First-principles data

formula; space group; case; functional; remark; result
Cd2Sn4Se5Te; P3m1; -; PBEsol; -; electronic density of states near the Fermi level (within about 0.4 eV) 0.140 states/eV per atom
Hf₄Se₇Te; P3m1, no. 156; -4.5% biaxial strain parallel to (0001), zero out-of-plane strain; HSE06+D3(BJ); -; electronic density of states near the Fermi level (within about 0.4 eV) 0.123 states/eV per atom
CrIr₂Ni₉; P4/mmm, no. 123; constrained to the CrFe₂Ni₉ lattice; r2SCAN; -; "electronic density of states near the Fermi level (within about 0.4 eV) 1.182 states/eV per atom; spin polarisation near the Fermi level -27.99 %; G_Hill 118.9 GPa; VRH Young's modulus 311.6 GPa; single-crystal elastic constant C11 365.4 GPa; single-crystal elastic constant C12 221.8 GPa"
Fe₃Pt₂PdNi₆; Pmm2, no. 25; -; r2SCAN-L; -; "electronic density of states near the Fermi level (within about 0.4 eV) 0.819 states/eV per atom; spin polarisation near the Fermi level -61.92 %; maximum spin magnetic moment on a single atom 3.103 Bohr magnetons"
KUCuS₃; Cmcm, no. 63; under uniaxial strain of +1% in the [001] direction; AM05; -; "electronic density of states near the Fermi level (within about 0.4 eV) 1.020 states/eV per atom; spin polarisation near the Fermi level 97.58 %; maximum spin magnetic moment on a single atom 1.980 Bohr magnetons"
NbCo; Pnma, no. 62; -; PBEsol; -; electronic density of states near the Fermi level (within about 0.4 eV) 1.063 states/eV per atom
BaFe₄InO₇; F4̄3m, no. 216; -; PBEsol; not the ground state; "electronic density of states near the Fermi level (within about 0.4 eV) 0.600 states/eV per atom; spin polarisation near the Fermi level -96.18 %; maximum spin magnetic moment on a single atom 3.299 Bohr magnetons"
Pt₆AlIn; P4/mmm, no. 123; ordered, space group P4/mmm, 67% unlike pairs; HSE06; -; electronic density of states near the Fermi level (within about 0.4 eV) 0.523 states/eV per atom
Pt₇Ni₅; Pmm2, no. 25; -; HSE12; -; "electronic density of states near the Fermi level (within about 0.4 eV) 0.303 states/eV per atom; spin polarisation near the Fermi level -8.28 %; maximum spin magnetic moment on a single atom 1.430 Bohr magnetons"
Sc₆Ru₄FeCo; P4/mmm, no. 123; -; PBEsol; -; "electronic density of states near the Fermi level (within about 0.4 eV) 0.865 states/eV per atom; spin polarisation near the Fermi level -21.79 %; maximum spin magnetic moment on a single atom 1.737 Bohr magnetons"
BaCuCrAs₂; I4̄m2, no. 119; FM configuration; TM; -; "electronic density of states near the Fermi level (within about 0.4 eV) 0.443 states/eV per atom; spin polarisation near the Fermi level 83.74 %; maximum spin magnetic moment on a single atom 2.980 Bohr magnetons"
PdRh3Ni4As2P2; Fmm2; -; HSE12; -; electronic density of states near the Fermi level (within about 0.4 eV) 0.215 states/eV per atom